| compound | symmetry | case | method | remark | ⁶⁹Ga A-tensor eigenvalue of least magnitude [MHz] | ⁶⁹Ga principal hyperfine coupling constant (second largest in magnitude) [MHz] | largest-magnitude principal value of the ⁶⁹Ga hyperfine tensor [MHz] |
|---|---|---|---|---|---|---|---|
| wurtzite GaN | P6_3mc | Mn substituting for Ga, charge -1, spin 5/2, about C3v symmetry, nucleus: Ga with 4 N at 1.91 to 1.97 Å, 3.18 Å from the atom with the most spin, mean of 3 alike | hybrid DFT (HSE06) | the isotropic part lacks core polarization | 6.52 | 7.31 | 8.70 |